DFT results

α-Nb₂C [Pnma] was studied in r2SCAN meta-GGA, where its DOS within ~0.4 eV of EF equals 0.377 states/eV per atom.

CaIrO3 [Cmcm] was studied in mBEEF, where its DOS within ~0.4 eV of EF equals 0.502 states/eV per atom.

Within r2SCAN meta-GGA, W₂IrPt [P4/mmm] is found to have a DOS within ~0.4 eV of EF of 0.601 states/eV per atom.

BaMgAu₂Ga [I-4m2] was studied in GGA-PBEsol, where its DOS within ~0.4 eV of EF equals 0.531 states/eV per atom.